Computed values

CaPb2F6 (P-3) by r²SCAN+rVV10 => net magnetic moment μ 0.00 Bohr magnetons per atom
hydrogen in rhodium with 10 ppm added iridium under an applied +1 GPa at 135 °C by PBE with harmonic transition-state theory and trapping (remark: positive pressure is hydrostatic tension) => base-10 logarithm of the apparent diffusion coefficient D_app in m² s⁻¹ -12.20
Tb3SnC (Pm-3m) by r²SCAN => density 8.56 g cm⁻³, decomposition energy (negative if stable) -30 meV atom⁻¹, total density of states (TDOS) at EF 0.39 per eV per atom
NaNi2MnO6 (C222_1) by r²SCAN+U => atomic volume 11.7 A^3/atom
ThAuSi (P-6m2) by GGA-PBE => net magnetic moment μ 0.00 Bohr magnetons per atom
KIr3B2 (P6/mmm), no spin by r²SCAN => heat of formation -0.22 eV atom⁻¹
Cs2Ba2Mg3(CO3)6 (R-3) by HSE06+D3 => atomic volume 13.3 A^3/atom
Ti2VB2C2 (R3m) by r²SCAN => atomic volume 9.1 A^3/atom
ordered Rb2Mg0.5Hg0.5F4 (Cmmm) by r²SCAN+rVV10 => atomic volume 17.8 A^3/atom
ScMn4Al8 (I4/mmm) by r²SCAN => net magnetic moment μ 0.00 Bohr magnetons per atom
Ca3Pd2 (R-3) by r²SCAN => atomic volume 25.9 A^3/atom
As4Se6 (Fd-3m) by r²SCAN+rVV10 => net magnetic moment μ 0.00 Bohr magnetons per atom